SrCaNCl (#164) by DFT (LDA) => bulk modulus B 67 GPa
PtPdSi4 (#123) by DFT-PBEsol => bulk modulus B 152 GPa
ScInZr4N6 (C2/m) by DFT-PBEsol => bulk modulus B 238 GPa
K2Ba2AsP (#115) by DFT-PBEsol => bulk modulus B 25 GPa
Mg2Cd2ZnTe5 (I-4m2) by PET-MAD-S 1.6 (machine-learned potential) => bulk modulus B 38 GPa
Sc2Te3 (#71) by DFT-r2SCAN => bulk modulus B 37 GPa
ZrPd2Sn (#194) by PET-OMAD-S (machine-learned potential) => bulk modulus B 145 GPa
Ru2CoAl3 (P4/mmm) by HSE12 => bulk modulus B 214 GPa
WMoRu3Ir3 (#38) by PET-OMAD-S (machine-learned potential) => bulk modulus B 326 GPa
Mg2ZnSe2Te (#119) by PET-OMat-S (machine-learned potential) => bulk modulus B 44 GPa
BaSrCa2S8 (P2) by SOGGA => bulk modulus B 45 GPa
MgBeO2 (#8) by PET-OMAD-S (machine-learned potential) => bulk modulus B 137 GPa
TiAl3 (Pmmm) by PET-OMAD-S (machine-learned potential) => bulk modulus B 96 GPa [observed: TiAl3 (tI8, I4/mmm): bulk modulus = 105.6 GPa (polycrystal, average of single-crystal constants)]
Na2AgAuSe2 (#187) by MACE-MPA-0 (machine-learned potential) => bulk modulus B 33 GPa
Ba4Sc4As3P (#107) by DFT-PBEsol => bulk modulus B 24 GPa
Zr2WSi6 (#21) by DFT-HSE06 => bulk modulus B 169 GPa
Ge3Si11 (#160) by PET-OMat-S (machine-learned potential) => bulk modulus B 81 GPa
Sb3AsN4O4 (#1) by DFT-PBEsol => bulk modulus B 24 GPa
Pd3Ag3Sn2 (P-6m2) by DFT-PBEsol => bulk modulus B 138 GPa
Bi2OTe2 (Cmc21) by PET-OMat-S (machine-learned potential) => bulk modulus B 25 GPa
YPd5Sb (#123) by DFT-HSE06 => bulk modulus B 133 GPa
TiAs2O6Cl2 (P-3) by SevenNet-0+D3(BJ) (machine-learned potential) => bulk modulus B 13 GPa
ScAuO2 (#166) by DFT-PBEsol => bulk modulus B 151 GPa
TiRu5Si4 (#123) by DFT-PBEsol => bulk modulus B 267 GPa
Hf5Zn (#189) by PET-MAD-S 1.6 (machine-learned potential) => bulk modulus B 91 GPa
NiPdAu2Sb8 (I4/mmm) by DFT-HSE06 => bulk modulus B 85 GPa
LaYAgZn (#216) by SOGGA => bulk modulus B 63 GPa
Ta2V4C3 (#156) by DFT-PBEsol => bulk modulus B 243 GPa
Sc2PdAg (#225) by DFT-r2SCAN => bulk modulus B 105 GPa
YZrPt4Al2 (#187) by PET-OMat-S (machine-learned potential) => bulk modulus B 145 GPa
TiCuAl6 (#65) by PET-OMAD-S (machine-learned potential) => bulk modulus B 89 GPa
CsAgO2 (C2/c) by SevenNet-l3i5 (machine-learned potential) => bulk modulus B 24 GPa